{"compound": "atomic O adsorbed on Ru(0001) precovered with 7.9 CO per nm²", "system": "1.02 nm² cell", "method": "rev-vdW-DF2", "net Bader charge of the adsorbate [e]": -0.84, "Δφ on adsorption [eV]": 0.26, "highest unscaled harmonic adsorbate frequency ω_max [cm-1]": 467}
{"compound": "AlH2 on W(110)", "method": "rev-vdW-DF2", "remark": "some starts fell apart, so it may be short-lived", "net Bader charge of the adsorbate [e]": 0.22, "work-function difference between the surface with and without the adsorbate, one adsorbate per 1.14 nm² [eV]": 0.09, "highest unscaled harmonic adsorbate frequency ω_max [cm-1]": 1875}
{"compound": "B2 adsorbed on Al/Rh-terminated RhAl(110)", "method": "rev-vdW-DF2", "net Bader charge of the adsorbate [e]": -0.99, "work-function difference between the surface with and without the adsorbate, one adsorbate per 1.01 nm² [eV]": 0.05, "highest unscaled harmonic adsorbate frequency ω_max [cm-1]": 1020}
{"compound": "SiMe3(OMe) adsorbed on bare Cu(111)", "system": "molecularly adsorbed at 1.14 per nm²", "method": "r2SCAN+rVV10", "net Bader charge of the adsorbate [e]": -0.05, "ΔΦ [eV]": -1.15}
{"compound": "CH3CCHCCH3/θ-CuAl2(001) (Al-terminated)", "method": "rev-vdW-DF2", "net Bader charge of the adsorbate [e]": -2.24, "work-function difference between the surface with and without the adsorbate, one adsorbate per 1.46 nm² [eV]": -0.19, "highest unscaled harmonic adsorbate frequency ω_max [cm-1]": 2960}
{"compound": "NH2–NiSi(010) adsorption system (nickel/silicon surface termination, Miller indices in the b < a < c setting)", "method": "rev-vdW-DF2", "net Bader charge of the adsorbate [e]": -0.75, "work-function difference between the surface with and without the adsorbate, one adsorbate per 1.16 nm² [eV]": -0.52, "highest unscaled harmonic adsorbate frequency ω_max [cm-1]": 3357}
{"compound": "GaEt3 adsorbed on bare TiN(111), ending in Ti", "system": "coverage 1.08 per nm², intact", "method": "r2SCAN+rVV10", "remark": "the slab's magnetism is unchecked; the slab's magnetism is probably much exaggerated; at best metastable, as a reacted form is lower in r2SCAN+rVV10", "net Bader charge of the adsorbate [e]": -1.26, "ΔΦ [eV]": -0.87, "absolute Hirshfeld spin moment of the adsorbate [μ_B]": 0.61}
{"compound": "AlMe3 adsorbed on chlorinated α-Al2O3(0001), with 5.1 terminal Cl and 5.1 bridging OH per nm²", "system": "molecularly adsorbed at 0.73 per nm²", "method": "r2SCAN+rVV10", "remark": "at best metastable, as a reacted form is lower in r2SCAN+rVV10", "net Bader charge of the adsorbate [e]": 0.06, "vacuum energy level shift on adsorption [eV]": -0.18}
{"compound": "TiCl4 adsorbed on the bare (111) facet of Ir", "system": "molecularly adsorbed at 0.98 per nm²", "method": "r2SCAN+rVV10", "net Bader charge of the adsorbate [e]": -0.19, "ΔΦ [eV]": 0.06}
{"compound": "HCl/Si(111)-(2×2) adatom/rest-atom reconstruction (bare)", "system": "molecularly adsorbed at 0.65 per nm²", "method": "r2SCAN+rVV10", "remark": "at best metastable, as a reacted form is lower in r2SCAN+rVV10", "net Bader charge of the adsorbate [e]": -0.20, "vacuum energy level shift on adsorption [eV]": 0.35}
{"compound": "adsorbed H2 on amorphous SiO2 at an OH coverage of 4.1 groups per nm²", "system": "molecularly adsorbed at 0.69 per nm²", "method": "r2SCAN+rVV10", "remark": "one small patch, and a learned potential made the glass; the surface is metastable, as it has a lower form", "net Bader charge of the adsorbate [e]": 0.01, "vacuum energy level shift on adsorption [eV]": 0.03}
{"compound": "AlI adsorbed on Al/Ni-terminated NiAl(110) precovered with 7.5 Cl per nm²", "system": "0.94 nm² cell", "method": "rev-vdW-DF2", "net Bader charge of the adsorbate [e]": 1.39, "Δφ on adsorption [eV]": 0.35, "highest unscaled harmonic adsorbate frequency ω_max [cm-1]": 366}
{"compound": "W(NtBu)2(NMe2)2 adsorbed on bare monoclinic HfO2(-111)", "system": "molecularly adsorbed at 0.57 per nm²", "method": "r2SCAN+rVV10", "net Bader charge of the adsorbate [e]": 0.05, "vacuum energy level shift on adsorption [eV]": -1.13}
{"compound": "NH2NH on Mo(110) with 1.7 preadsorbed (CH3)3CN per nm²", "system": "supercell area of 1.75 nm²", "method": "rev-vdW-DF2", "net Bader charge of the adsorbate [e]": -0.51, "Δφ on adsorption [eV]": -0.33, "highest unscaled harmonic adsorbate frequency ω_max [cm-1]": 3338}
{"compound": "Mo(OH) adsorbed on the Si-terminated Mo5Si3(110) surface", "method": "rev-vdW-DF2", "net Bader charge of the adsorbate [e]": 0.15, "work-function difference between the surface with and without the adsorbate, one adsorbate per 1.01 nm² [eV]": -0.11, "highest unscaled harmonic adsorbate frequency ω_max [cm-1]": 3689}
{"compound": "XeF2 adsorbed on the bare (111) facet of Pt", "system": "molecularly adsorbed at 0.94 per nm²", "method": "r2SCAN+rVV10", "remark": "a lower site may have been missed; at best metastable, as a reacted form is lower in r2SCAN+rVV10", "net Bader charge of the adsorbate [e]": -0.05, "ΔΦ [eV]": -0.24}
{"compound": "Ti(OMe)4 adsorbed on hydroxylated monoclinic ZrO2(-111), with 4.5 bridging OH per nm²", "system": "molecularly adsorbed at 0.75 per nm²", "method": "r2SCAN+rVV10", "remark": "a bond of the surface opens", "net Bader charge of the adsorbate [e]": -0.06, "vacuum energy level shift on adsorption [eV]": -0.34}
{"compound": "AlCl3 adsorbed on bare RuO2(110)", "system": "coverage 0.85 per nm², intact", "method": "r2SCAN+rVV10", "remark": "the slab's magnetism is unchecked; the slab's magnetism is probably much exaggerated", "net Bader charge of the adsorbate [e]": 0.46, "ΔΦ [eV]": 0.91, "absolute Hirshfeld spin moment of the adsorbate [μ_B]": 0.05}
{"compound": "Al(acac)(CH3)* on Ni(111)", "system": "acac: acetylacetonate", "method": "rev-vdW-DF2", "net Bader charge of the adsorbate [e]": 0.11, "work-function difference between the surface with and without the adsorbate, one adsorbate per 0.85 nm² [eV]": -1.03, "highest unscaled harmonic adsorbate frequency ω_max [cm-1]": 3028}
{"compound": "SiF4 adsorbed on bare θ-TaN(0001), ending in Ta", "system": "coverage 1.12 per nm², intact", "method": "r2SCAN+rVV10", "remark": "the surface is metastable, as it has a lower form; at best metastable, as a reacted form is lower in r2SCAN+rVV10", "net Bader charge of the adsorbate [e]": -1.24, "ΔΦ [eV]": 0.16}
{"compound": "CH2CH2CH2CH2CH ring adsorbed on the silicon-terminated (10-11) face of hexagonal MoSi2", "method": "rev-vdW-DF2", "net Bader charge of the adsorbate [e]": -0.60, "work-function difference between the surface with and without the adsorbate, one adsorbate per 1.07 nm² [eV]": -0.53, "highest unscaled harmonic adsorbate frequency ω_max [cm-1]": 2999}
{"compound": "CH3CH adsorbed on the Al-terminated Al3Ti(110) surface", "method": "rev-vdW-DF2", "net Bader charge of the adsorbate [e]": -1.46, "work-function difference between the surface with and without the adsorbate, one adsorbate per 1.4 nm² [eV]": -0.12, "highest unscaled harmonic adsorbate frequency ω_max [cm-1]": 2988}
{"compound": "Rh(C2H5)(CO)2 on Rh(111)", "method": "rev-vdW-DF2", "net Bader charge of the adsorbate [e]": -0.27, "work-function difference between the surface with and without the adsorbate, one adsorbate per 1.01 nm² [eV]": -0.70, "highest unscaled harmonic adsorbate frequency ω_max [cm-1]": 3082}
{"compound": "RuCpEt(CO)2 adsorbed on amorphous Si3N4 with 4.3 NH2 and 4.3 NH per nm²", "system": "molecularly adsorbed at 0.86 per nm²", "method": "r2SCAN+rVV10", "remark": "one small patch, and a learned potential made the glass; the surface is metastable, as it has a lower form; at best metastable, as a reacted form is lower in r2SCAN+rVV10", "net Bader charge of the adsorbate [e]": -0.03, "vacuum energy level shift on adsorption [eV]": 0.56}